DFT results

HSE06@PBE gives LiAlO2 (001) (P41212) (6.3 Å film) a theoretical electronic band gap of 5.52 eV.

DFT (r2SCAN) gives an ultrathin sheet of RhAsI (P3m1) (2 layers) (remark: doubtful) a work function φ of 4.77 eV.

PBE+D3(BJ) gives an ultrathin sheet of ordered Bi2Se0.5Te2.5 (P2/m) (2 layers) an E_vac − E_CBM of 4.52 eV.

DFT-PBEsol gives YGa3Sc6N10 (Pm) an average nearest-neighbor distance around Y (CN = 6) of 2.289 Å and an average nearest-neighbor distance around Ga (CN = 6) of 2.215 Å.

DFT-PBEsol predicts that the (100) surface of α-PbO2-type SnO2 (Pbcn) (4.8 Å film) has an E_vac − E_CBM of 6.61 eV. Experiment gives SnO2 (P42/mnm) an electron affinity of 4.45 eV.

DFT (LDA) predicts that a neutral selenium vacancy defect (Vac_Se) (site 3 of 4) in Bi3TeSe2 (P3m1) (36-atom cell, from the pure elements) has an energy of formation of 2.06 eV.

DFT-PBEsol gives ordered K2Se0.5Te0.5 (11-20) (R-3m) (8.3 Å film) an ionization energy of 3.80 eV.

PBE+D3(BJ) predicts that LaBiO2I2 (P4mm) has a C13 of 17.14 GPa, a C33 of 27.05 GPa, a C44 of 14.00 GPa and a Poisson's ratio (Hill) of 0.238.

PET-OMAD-S (machine-learned potential) predicts that Ru4AlGe3 (Im-3m) has a speed of sound (shear waves, polycrystal) of 3.013 km s⁻¹ and a Debye temperature ΘD from the average sound velocity of 423.7 K.

r2SCAN+rVV10 gives Hf substituting for Ba in Ba3N (P63/mcm) (1 in 18) a DOS near EF (about ±0.4 eV) of 0.872 states/eV per atom.

DFT (r2SCAN) gives CuPt-ordered Ga0.5In0.5As (11-20) (8.3 Å film) a surface energy σ of 0.57 J m⁻².

DFT-PBE gives LuRuB4 (010) (Pbam) (17.1 Å film) a surface energy σ of 2.90 J m⁻².

DFT-PBEsol predicts that N substituting for O (site 1 of 2) in BaEuTi2O6 (P4/mmm) (8.33% N) has an a of 5.629 Å, a c-axis lattice parameter of 3.886 Å, an average of the 2 shortest interatomic distances from the doping site of 1.891 Å and a change in cell volume per atom of 1.355 %.

DFT (LDA) predicts that Hg3S2Te (11-20) (P3m1) (6.4 Å film) has a theoretical electronic band gap of 0.72 eV.

DFT-PBE gives a neutral interstitial hydrogen atom (H_i) in ordered Mg0.5Zn0.5O (R-3m) (28-atom cell, from the pure elements) (remark: doubtful: it includes the strain energy of another functional's geometry) an energy of formation of 3.05 eV.

DFT (r2SCAN) predicts that a (001) film of HfO2 (about 10 Å thick, with S for the outermost O) has a theoretical direct band gap of 3.116 eV.

PBE+D3(BJ) predicts that the neutral bromine self-interstitial (Br_i) in BeBr2 (Ibam) (30-atom cell) has a greatest distance moved by any host atom of 1.479 Å.

PET-OMAD-S (machine-learned potential) predicts that In4AlAs3PSb (P1) has a volume of 27.5 Å3/atom.

DFT (LDA) gives a neutral La vacancy (15-fold site) in La5Sn3 (P63/mcm) (32-atom cell, La-rich) (remark: doubtful: it includes the strain energy of another functional's geometry) an energy of formation of 2.52 eV.

DFT-PBEsol predicts that CoCu3Al2 (R-3m) has an a of 3.856 Å and a c-axis lattice parameter of 19.99 Å.

PBE+D3 predicts that ordered AlP0.5As0.5 (11-20) (R3m) (9.9 Å film) has an E_vac − E_CBM of 4.58 eV.

DFT (r2SCAN) gives a neutral titanium antisite on the silicon site (Ti_Si) (site 2 of 6) in HfZrTi2Si8 (Cm) (24-atom cell) a mean outward relaxation of the nearest neighbours around the defect of 0.014 Å and a greatest distance moved by any host atom of 0.211 Å.

HSE03 predicts that an ultrathin sheet of CdTiBrCl5 has an ionization energy of 8.22 eV.

AM05 predicts that YZrCo6B4 (P6/mmm) has a DOS near EF (about ±0.4 eV) of 0.546 states/eV per atom.